formula	symmetry	system	method	remark	result
amorphous SiO2 with 4.1 OH/nm²	-	HfI4 adsorbed on a full inhibitor layer of (dimethylamino)trimethylsilane (bound by SiMe3(NMe2) + H* → SiC3H9* + C2H7N; 2.8 per nm²), slab cell with a surface area of 1.45 nm²	HSE06-D3(BJ)//r2SCAN+rVV10	not checked against measurements; one patch of a glass that a learned potential made; the slab has a lower form	non-dissociative adsorption energy (negative if bound) -0.67 eV
bare (110)-oriented tungsten surface	-	O atom (in C6H15O3Si; bonded to C and Si, and to W of the surface; one of 2 alike) of reacted Si(OEt)4 (split into C6H15O3Si (on W) and C2H5O (on W)), surface coverage 0.88 nm⁻²	RPBE ΔSCF on r2SCAN+rVV10 geometries	its lab check passed, but had no case like this; other products may be lower	Fermi-referenced O 1s XPS binding energy calibrated to a single measured peak 532.20 eV
TaN	P-6m2, #187	vacancy-mediated copper diffusion, on the Ta sublattice, in a pair with one Ta vacancy	PBEsol on r2SCAN geometries	the same calculation in r2SCAN missed its lab check	extrinsic diffusion activation energy (fixed vacancy concentration) 2.54 eV
the gas-phase dissociative ionization e⁻ + InH2(tBu) → InH(tBu) + H⁺ + 2 e⁻	-	-	ωB97M-V//ωB97X-D3(BJ)	not checked against measurements	0 K thermochemical limit for the reaction 16.43 eV